According to r2SCAN on HSE06 geometries, a complex of a S atom occupying an O lattice site and a C atom occupying an O lattice site in low quartz (SiO2) (charge +1, spin 1/2, about C1 symmetry, nucleus: S with 1 C at 1.76 Å and 2 Si at 2.18 to 2.27 Å, part of the defect, 1.76 Å from the atom with the most spin) has a ∫(ρ↑ − ρ↓) dV over the atom's Voronoi cell of 0.098 electrons.

According to RPBE//r2SCAN+rVV10, the reaction AlMe2(OiPr) → AlMe(OiPr)* + Me* (dissociative adsorption) on TiN(100) surface without adsorbates (1.16 nm² surface cell) (remark: not checked against measurements; its electronic state is in doubt) has a reaction energy relative to the separated reactants of 1.07 eV.

According to r2SCAN+rVV10 on rescaled rev-vdW-DF2 geometries, inward diffusion of N at the Si-terminated tetragonal WSi2(112) surface (the most weakly bound atom of an adsorbed layer of 9.7 N atoms/nm² (8 per cell), with the others left on the surface, from its most stable site on the surface to that up to 2.15 Å deep) (remark: not checked against measurements; the layer reconstructs the surface, and other reconstructions may be lower; metastable, as a structure with one of the layer's atoms under the surface lies lower; the highest saddle may be that of a move along the surface) has an E_a (overall, without ZPE) of 1.46 eV.

At the rev-vdW-DF2 level, the band of the antisymmetric Mo-F stretch of F bonded to Mo (one mode per cell) at the reacting site after the step O-H* + MoF6 → O-MoF5* + HF on (-111) facet of monoclinic HfO2 hydroxylated to 2.3 terminal and 2.3 bridging OH sites per nm² (cell area 1.3 nm²) (remark: other bonds also changed, which the equation doesn't show; the product may have lower forms) shows a mean length of the bonds involved in the stretch of 1.855 Å.

According to DFT (r2SCAN), an As vacancy near the interface of Al2O3 on Ga-terminated GaAs(001) (4.7 Å into the GaAs from interface 1, the upper cation-terminated (001) face of GaAs against Al2O3, at a site bonded to 4 Ga) (remark: one site in one model; shallow levels aren't counted; the defect moves or rebonds away from this site) has a lowest-energy charge state with the Fermi level at the GaAs valence band edge of 1 e and a stable charge state for the Fermi level at the GaAs conduction band minimum of -3 e.

According to r2SCAN+rVV10, Ti_2/NiSi(010), bare surface, Pnma with b < a and b < c (lowest-energy structure found, surface reactions included) (remark: may include a change of the surface itself; it reacts with the surface, and a lower structure may well be missing; the thin slab distorts; the surface is metastable, as it has a lower form) has a shortest Ti-Ti bond length in the cluster of 2.77 Å, a closest contact with a surface Ni atom of 2.43 Å and a Hirshfeld net spin population N↑ − N↓ of the cluster of 0.0 μB.

According to r2SCAN+rVV10, the reaction Ga-O + H2O → Ga-OH + H-O of one molecule with one Ga-O bond in non-crystalline InGaZnO4 (minimum encountered when sampling such bonds) (remark: barely checked against measurements; a learned potential made the glass; probably about 0.2 eV too low, to judge by coupled cluster on molecules; the search is unsure in glasses with a metal; the molecule may have easier ways to react; a higher saddle may lie on the way) has a transition state energy E_TS (referenced to the free gas and pristine glass) of -0.34 eV.

At the harmonic transition-state theory on RPBE//rev-vdW-DF2 level, the reaction Ru(Me-amd)2(CO)2* → Ru(CH3NC(CH3)NCH2)(Me-amd)(CO)2* + H* on Al-terminated RuAl(100) precovered with 4.3 C2H5 per nm² (1.61 nm² cell, Me-amd: N,N'-dimethylacetamidinate) (remark: may be too fast, as any rise to the separated fragments isn't counted) shows a log10 of the probability of reaction per impinging gas molecule at 300 °C, provided the layer does not block it of -49.2.

According to PBEsol (partly with r2SCAN force constants) + T-matrix and Boltzmann transport, Zn in an interstitial position in GaSb (neutral defects at 1e20 cm⁻³) (remark: the same calculation in r2SCAN missed its lab check; from a small supercell, whose images affect the defect strongly; the host's gap nearly or wholly closes in this functional) has an average phonon-defect relaxation rate 1/τ at 0.5 THz, force-constant change only of 0.14 ns⁻¹, an average phonon-defect relaxation rate 1/τ at 1 THz, force-constant change only of 7.5 ns⁻¹, an average phonon-defect relaxation rate 1/τ at 1.5 THz, force-constant change only of 55 ns⁻¹, an average phonon-defect relaxation rate 1/τ at 2 THz, force-constant change only of 40 ns⁻¹ and an average phonon-defect relaxation rate 1/τ at 3 THz, force-constant change only of 15 ns⁻¹.

According to HSE06 on r2SCAN+rVV10 geometries, polar orthorhombic (Pca21) Hf0.5Zr0.5O2 with Mg on 6.25% of the cation sites and compensating vacancies on 3.12% of the O sites (ε = +2% (biaxial), (001) film, Hf15Zr15Mg2O62 SQS supercell, uniform P reversal, oxygen moving across the cation planes via a Pbcm structure) has a calculated bandgap (at the transition state) of 4.69 eV.

At the hybrid DFT (HSE06) level, Ca_Mo in free-standing monolayer 2H-MoS2 (remark: such sites, shapes and spins missed their lab check) shows a μ_spin, net, at charge +1 of 1 μB, a nearest-neighbour Ca–S distance in charge state +1 of 2.63 Å, a Bader charge of Ca for the defect in charge state +1 of 1.37 e, a nearest-neighbour Ca–S distance in charge state 0 of 2.63 Å, a Bader charge of Ca for the defect in charge state 0 of 1.36 e and a μ_spin, net, at charge -1 of 1 μB.

At the DFT (r2SCAN) level, an O atom (bonded to 3 Ga at 1.81 to 2.03 Å) in In-Ga-O in the amorphous phase (In:Ga at. ratio 1:5) (pristine structure from quench run 5) (remark: such values missed their lab check; a learned potential made the glass) shows a C_Q (e²qQ/h) of ¹⁷O of 4.66 MHz and an asymmetry η_Q of the quadrupole coupling tensor of 0.29.